Crystal; Symmetry; System; Method; Remark; Result
the reaction Ni(dmap)* → Ni* + dmap* on Ni(111); -; dmap: 1-dimethylamino-2-propoxide; harmonic transition-state theory on rev-vdW-DF2; "this method missed its lab check on barriers; close to its periodic image, so may depend on the cell's size; no saddle, as the path falls straight to the products"; "log10 of the forward rate coefficient in s⁻¹ at 200 °C 3.9; log10 of the forward rate coefficient in s⁻¹ at 300 °C 5.3; log10 of the forward rate coefficient in s⁻¹ at 400 °C 6.2; log10 of the reverse rate constant in s⁻¹ at 300 °C, per site at unit coverages 8.6"
NiCp(NO) adsorbed on Ni-terminated δ-Ni2Si(100) (axes b < a < c); -; -; rev-vdW-DF2; this method missed its lab check on binding energies; "harmonic free energy of adsorption at 10 Pa and 200 °C -1.61 eV; harmonic free energy of adsorption at 10 Pa and 300 °C -1.34 eV; harmonic free energy of adsorption at 10 Pa and 400 °C -1.06 eV"
TiOF + F⁺ + 2e⁻ channel in the electron ionization of gas-phase TiOF2; -; -; ωB97M-V//ωB97X-D3(BJ); not checked against measurements; thermodynamic energy threshold E_thr at 0 K 23.62 eV
amorphous SiO2 with 4.1 OH per nm²; -; triethylaluminium adsorbed, 1.45 nm² cell; transition-state theory on r²SCAN+rVV10; "not checked against measurements; one patch of a glass that a learned potential made; the slab has a lower form"; "E_a(molecular desorption, 250 °C) in the Arrhenius rate law 1.16 eV; log₁₀ of the Arrhenius prefactor for desorption of the intact molecule, in s⁻¹, at 250 °C 19.8; log10 of the rate constant for non-dissociative desorption in s⁻¹ at 150 °C 6.0; log10 of the rate constant for non-dissociative desorption in s⁻¹ at 250 °C 8.6; log10 of the rate constant for non-dissociative desorption in s⁻¹ at 350 °C 10.4; log10 of the rate constant for non-dissociative desorption in s⁻¹ at 450 °C 11.7"
amorphous H12Si108 (a-Si:H, 10 at.% H); -; reaction Si-H + H2O → Si-OH + H2 of one molecule with one Si-H bond, at one 1.49 Å bond picked as typical, with the attacked Si bonded to H at 1.49, H at 1.49, Si at 2.34 and Si at 2.36 Å, and the leaving H to 1 Si; r²SCAN+rVV10; a learned potential made the glass; "theoretical supercell bandgap at the Γ point prior to insertion of the molecule 1.36 eV; theoretical reactant-state energy gap of the cell at the Gamma point (molecule alongside) 1.31 eV; theoretical E_g (Γ point, TS) 1.34 eV; theoretical band gap E_g of the simulation cell (Γ point, product) 1.34 eV"
stack of α-In2Se3-type Ga2Se3 (fourfold side down), α-In2Se3-type Ga2Se3 (fourfold side down) and α-In2Se3-type Ga2Se3 (fourfold side up) (bottom to top) in AbBcA BaAcB AcBbA stacking; -; registry given bottom first, anions in caps; rev-vdW-DF2 with spin-orbit coupling; "not checked against measurements; rough, as the gap is nearly or fully closed"; "E_v relative to the top-surface vacuum level (maximum at k = 0.33 × ΓM from Γ) -5.015 eV; fraction of the VBM state localized on layer 1 from the bottom 0.00 %; fraction of the VBM state localized on layer 2 from the bottom 65 %; fraction of the VBM state localized on layer 3 from the bottom 35 %; E_C(Γ) − E_vac,top -4.969 eV; proportion of the conduction-band-edge state localised in layer 1 from the bottom 85 %"
zirconium dioxide (ZrO2); Pca21, no. 29; Cr_{Zr} center; DD-RSH-CAM; this method missed its lab check; max. stable charge state q 1 e
monoclinic hafnia; -; Fe_{Hf} center, charge +2, spin 3, about C1 symmetry, nucleus: O with 1 Fe at 1.85 Å and 2 Hf at 2.10 Å, 1.85 Å from the atom with the most spin; DFT-HSE06; a lower, rearranged state exists; site-projected net spin of p character (PAW sphere) -0.018 electrons